DFT (r2SCAN) gives CdZnSSe (space group #25) a total (electronic + ionic) dielectric constant of 9.5.

r2SCAN+D3(BJ)-ATM predicts that Rb<sub>4</sub>H<sub>2</sub>O<sub>2</sub>BrCl (space group #6) has a total (electronic + ionic) dielectric constant of 5.8.

DFT (r2SCAN) gives InGa2AlP4 (space group Cm) a total (electronic + ionic) dielectric constant of 11.3.

DFT (LDA) predicts that MgSnSeO<sub>6</sub> (space group #149) has a total (electronic + ionic) dielectric constant of 11.2.

DFT (PBEsol) predicts that BaSr7Si16 (space group Pm) (remark: doubtful) has a total (electronic + ionic) dielectric constant of 22.6.

PBEsol+U predicts that barium zinc oxysulfide (space group #186) has a total (electronic + ionic) dielectric constant of 11.8.

DFT (PBEsol) gives In<sub>2</sub>S<sub>2</sub>Se (space group #109) a total (electronic + ionic) dielectric constant of 8.1.

DFT (r2SCAN) gives Ba<sub>2</sub>ZnO<sub>2</sub>ClBr (space group #107) a total (electronic + ionic) dielectric constant of 12.4.